Computed values

Within r²SCAN, W_Sr in tetragonal SrTiO3 [No. 140] (on 1 of 8 sublattice sites) is found to have an a of 5.500 Å, a unit-cell edge length c of 7.794 Å, a mean distance between the dopant and its 12 nearest neighbours of 2.677 Å and a relative change in volume per atom of -1.086 %. Zn substituting for Ni in ScNi2 [Fd-3m] (6.25% Zn) was studied in r²SCAN, where its a equals 6.877 Å, its mean distance between the dopant and its 6 nearest neighbours equals 2.436 Å and its relative change in volume per atom equals 1.264 %.